Computed values

H₂O₂-mediated oxidation of the silicon model compound Si(SiH₃)₃–H at the Si–H bond in aqueous solution, 6 further explicit waters, etchant at 1 mol/L, one-step oxidation by ωB97M-V/SMD//B3LYP-D4 (remark: this method missed its lab check) -> ΔG‡ component at 25 °C from the electronic energy in vacuum 96.9 kJ mol⁻¹, continuum solvation component of the Gibbs free energy barrier at 25 °C 0.9 kJ mol⁻¹, zero-point energy contribution to the Gibbs free energy of activation at 25 °C -3.9 kJ mol⁻¹, thermal contribution to the activation enthalpy (excluding zero-point energy) at 25 °C 0.8 kJ mol⁻¹, entropic contribution (−TΔS‡) to the Gibbs free energy of activation at 25 °C 52.4 kJ mol⁻¹
Ta–O bond cleavage in TaO(OH)₂-OTaO(OH)₂ (a cluster model of Ta₂O₅) by HF₂⁻ in aqueous solution, 6 further explicit waters, etchant at 1 mol/L, a path on which the metal first binds the new group by ωB97M-V/SMD//B3LYP-D4 (remark: this method missed its lab check; rough, as its top isn't a saddle; the metal has fewer neighbors than in many solids, so may react far more easily than its film; the metal may hold too few waters; ωB97M-V's barriers on metals are below measured ones; forms with a further bridge, which can be much lower, were left out) -> ΔG‡ component at 25 °C from the electronic energy in vacuum 89.3 kJ mol⁻¹, continuum solvation component of the Gibbs free energy barrier at 25 °C -23.4 kJ mol⁻¹, zero-point energy contribution to the Gibbs free energy of activation at 25 °C 0.5 kJ mol⁻¹, thermal contribution to the activation enthalpy (excluding zero-point energy) at 25 °C -2.4 kJ mol⁻¹, entropic contribution (−TΔS‡) to the Gibbs free energy of activation at 25 °C 3.7 kJ mol⁻¹
reaction of HF with the germanium silicate model compound GeF₃-OSi(OH)₃ to break the Ge–O bond under aqueous conditions, 3 further explicit waters, etchant at 1 mol/L, associative path by ωB97M-V/SMD//B3LYP-D4 (remark: this method missed its lab check) -> ΔG‡ component at 25 °C from the electronic energy in vacuum 45.6 kJ mol⁻¹, continuum solvation component of the Gibbs free energy barrier at 25 °C -7.0 kJ mol⁻¹, zero-point energy contribution to the Gibbs free energy of activation at 25 °C 3.1 kJ mol⁻¹, thermal contribution to the activation enthalpy (excluding zero-point energy) at 25 °C -1.9 kJ mol⁻¹, entropic contribution (−TΔS‡) to the Gibbs free energy of activation at 25 °C 2.3 kJ mol⁻¹
cleavage of the Ge–Ge bond in the Ge cluster model Ge(GeH₃)(OH)₂-GeH₃ by aqueous HF₂⁻, 6 further explicit waters, etchant at 1 mol/L, associative path by ωB97M-V/SMD//B3LYP-D4 (remark: this method missed its lab check; ωB97M-V's barriers for Ge and SiGe are far above those from measured etch rates) -> ΔG‡ component at 25 °C from the electronic energy in vacuum 15.5 kJ mol⁻¹, continuum solvation component of the Gibbs free energy barrier at 25 °C 46.9 kJ mol⁻¹, zero-point energy contribution to the Gibbs free energy of activation at 25 °C 3.5 kJ mol⁻¹, thermal contribution to the activation enthalpy (excluding zero-point energy) at 25 °C -1.3 kJ mol⁻¹, entropic contribution (−TΔS‡) to the Gibbs free energy of activation at 25 °C 58.5 kJ mol⁻¹